First-principles data

PBE predicts that cubic Sr₂TiSnO₆ in Fm3̄m (+2% biaxial strain parallel to (001)) (remark: doubtful) has an electron band mass of 3.20 m_0.
r2SCAN predicts that ScCu2GaO4 in P-3m1 has an electron band mass of 0.49 m_0.
PBE+D3(BJ) gives trigonal InGa₇Se₈ in P3m1 ([11̄00]–[0001] shear strain: +3.6%) an electron band mass of 0.10 m_0.
PBE predicts that hexagonal GaAl₂N₃ in P6₃mc ([11̄00]–[0001] shear strain: +1.8%) has an electron band mass of 0.25 m_0.
GLLB-SC gives monoclinic Ge₄SSe₂Te in Pm an electron band mass of 0.25 m_0.
PBE+rVV10L gives tetragonal CsTlFBr in P4mm an electron band mass of 0.45 m_0.
PBEsol predicts that monoclinic Mg₂Sn₂S₃Se in Cm has an electron band mass of 0.35 m_0.
GFN1-xTB (tight binding) gives tetragonal WSe₃ (tungsten triselenide) in P4/ncc (-3% equibiaxial strain in (001), other strain components zero) (remark: doubtful: it relaxed to a cell whose proportions differ from the given one's by over 8%) an electron band mass of 0.62 m_0.
PBE gives Hf3ZrO8 in P-42m (-0.75% biaxial strain in the (001) plane) an electron band mass of 0.94 m_0.
PBEsol gives trigonal LaYO₃ (lanthanum yttrium oxide) in P3m1 an electron band mass of 0.98 m_0.
GLLB-SC predicts that Ge2SbScTe5 in P3m1 (+2% uniaxial strain along [1-100]) has an electron band mass of 0.18 m_0.
PBE gives rhombohedral SnGeSeTe in R3m an electron band mass of 0.34 m_0.
r2SCAN gives ZrHfO4 in I-4m2 (-1.5% biaxial strain in the (001) plane) an electron band mass of 0.70 m_0.
WC gives CsInO2 in P63/mmc (at 4 GPa) an electron band mass of 0.29 m_0.
PBE+D3(BJ) predicts that monoclinic H₂CdGeO₄ in Pm (-2% biaxial strain parallel to (001)) has an electron band mass of 0.27 m_0.
revPBE predicts that a two-dimensional structure of GeBiSbTe₄ (in-plane strain: +0.5%, biaxial) (remark: doubtful: the gap is so narrow that the bands may be inverted) has an electron band mass of 0.09 m_0.
GFN1-xTB (tight binding) gives orthorhombic B₂NP in Amm2 (under 3 GPa pressure) an electron band mass of 0.59 m_0.
PBEsol gives MgGaAlO4 in Imma (-1.5% biaxial strain in the (001) plane) an electron band mass of 0.33 m_0.
PBEsol predicts that YGa5Al2O12 in R3 has an electron band mass of 0.29 m_0.
PBEsol predicts that cubic zirconia (under 6 GPa pressure) has an electron band mass of 0.77 m_0.
PBEsol gives BaSrF2Br2 in R-3m (on the lattice of BaSrF2Cl2) an electron band mass of 0.83 m_0.
PBE predicts that SiO2 in C2/c (-1.5% uniaxial strain along [001]) has an electron band mass of 0.55 m_0. Experimentally, SiO2 (amorphous) has an electron mass of 0.5 m_e (film, tunnelling effective mass, thermally grown thin oxide, Fowler-Nordheim tunnelling).
r2SCAN+D3(BJ)-ATM predicts that β-indium monoselenide (-1.5% biaxial strain parallel to (0001)) has an electron band mass of 0.13 m_0. When unstrained InSe (phase not stated) is measured, the electron mass is 0.143 m_e.
PBE+D3 predicts that monoclinic BaO₆BrCl in Cc (+0.8% biaxial strain parallel to (010)) (remark: doubtful) has an electron band mass of 1.75 m_0.
PBE predicts that K2PdCl6 in Fm-3m has an electron band mass of 0.73 m_0.
LDA gives hexagonal Sc₂GaAlO₆ in P6̄m2 (under 12 GPa pressure) an electron band mass of 0.62 m_0.
LDA predicts that rhombohedral AgBiNCl in R3m has an electron band mass of 0.35 m_0.
PBE+D3(BJ) predicts that hexagonal Al₂SeS in P6̄m2 has an electron band mass of 0.68 m_0.
GLLB-SC gives monoclinic TiGe₂O₆ in C2 (uniaxially strained by +3% along [001]) an electron band mass of 1.46 m_0.
PBEsol gives orthorhombic Pb₃CdSeTe₃ in Amm2 ([010]–[100] shear strain: +3.6%) an electron band mass of 0.21 m_0.
PBEsol+SOC gives a sheet of WSeS (+2.25% uniaxial strain along a shortest lattice vector) (remark: doubtful: the result may have an error that comes from the set-up or the analysis) an electron band mass of 0.30 m_0.
PBEsol gives Pb4HfZrSn2O12 in Amm2 (+0.5% biaxial strain in the (100) plane) an electron band mass of 0.34 m_0.